Calculated properties

compound & symmetry & case & functional & remark & result \\
\hline
In7GaP8 & Fmm2 & Sn substituting for In (site 1 of 3), 1 in 14 & r²SCAN & doubtful: the k-mesh, or the interpolation on it, may be too coarse & mean distance from the doped site to its 4 nearest neighbours 2.581 Å \\
CaSrSb(100) & No. 139 & t$_{film}$ = 12.1 Å & GGA-PBEsol & - & surface energy 0.72 J/m² \\
In$_4$MgCa$_3$(110) & No. 123 & t$_{film}$ = 7.9 Å & HSE & - & calculated band gap 0.00 eV \\
Al$_3$LaSi & No. 107 & neutral Al antisite on the Si site (AlSi), supercell size: 25 atoms & r²SCAN & - & density of states within about 0.4 eV of the Fermi level 0.416 states/eV per atom \\
AlCuSSe & No. 24 & - & HISS & - & calculated widest gap near the Fermi level 3.263 eV; calculated gap between filled and empty levels 3.263 eV \\
Ge2As2Te5 & P-3m1 & - & TASK & - & calculated widest gap near the Fermi level 0.307 eV; calculated gap between filled and empty levels 0.307 eV \\
AlYC(110) & No. 63 & t$_{film}$ = 16.2 Å & r²SCAN & - & work function 3.23 eV \\
CaYSeS & R3m & (11-20) surface, 7.9 Å film & r²SCAN & - & surface energy 1.05 J/m² \\
K4SrCd3Bi4 & I-42m & - & GGA-PBEsol & - & transverse speed of sound in a polycrystal 1.346 km/s; elastic Debye temperature 135.9 K \\
MoOCl3 & P21/c & Nb substituting for Mo, 1 in 8 & r2SCAN+rVV10 & - & net spin moment of the cell 7 μB; largest spin moment on one atom 0.453 μB \\
V$_2$MgO$_6$ & No. 12 & Se incorporated on the vanadium sublattice (Se$_\text{V}$), site fraction 1/6 & DD-r2SCANH & doubtful & calculated widest gap near the Fermi level 2.603 eV \\
Pt$_3$YP & No. 107 & - & GGA-PBEsol & - & formation energy -1.04 eV per atom \\
Mg$_3$HgTe$_4$ & No. 8 & - & GGA-PBEsol & - & volume 33.7 Å³ per atom \\
NiV(110) & No. 123 & t$_{film}$ = 7.0 Å & HSE & - & calculated band gap 0.00 eV \\
NbRuO$_4$(110) & No. 109 & t$_{film}$ = 4.8 Å & HSE & - & ionization energy 7.74 eV \\
Hg$_2$SO$_4$ & No. 13 & neutral vacancy on the S sublattice (VS), supercell size: 28 atoms & r2SCAN+D3(BJ) & doubtful: the result may have an error that comes from the set-up or the analysis & mean outward shift of the defect site's first shell of neighbours -0.631 Å \\
Ga$_4$BaO$_7$ & No. 15 & N incorporated on the O sublattice (NO) (site 3 of 4), site fraction 1/14 & GGA-PBEsol & - & substitution energy 4.91 eV \\
Ti2Co & Fd-3m & Zr substituting for Ti (6-fold site), 1 in 16 & LDA & doubtful: it includes the strain energy of another functional's geometry & substitution energy 0.43 eV \\
Zn$_3$SiGe$_2$P$_6$ & No. 5 & - & GGA-PBEsol & - & volume 19.3 Å³ per atom \\
ZrCuF$_6$(100) & No. 12 & t$_{film}$ = 8.6 Å & r²SCAN & - & magnetic moment 0.12 μB per atom \\
RuBa$_2$H$_6$ & No. 225 & neutral vacancy on the Ba sublattice (VBa), supercell size: 36 atoms & SCAN+rVV10 & - & net spin moment of the cell 2 μB; largest spin moment on one atom 0.488 μB \\
Sc$_6$AsS$_5$(010) & No. 12 & t$_{film}$ = 5.5 Å & r²SCAN & - & work function 2.72 eV \\
RhYSr$_3$O$_6$ & No. 167 & Mn incorporated on the Rh sublattice (MnRh), site fraction 1/4 & r2SCAN+rVV10 & - & calculated widest gap near the Fermi level 1.206 eV; calculated gap between filled and empty levels 1.206 eV \\
Zn$_5$Cd$_3$Te$_8$ & No. 8 & Sb incorporated on the Te sublattice (SbTe) (site 6 of 8), site fraction 1/24 & GGA-PBEsol & - & substitution energy 1.44 eV \\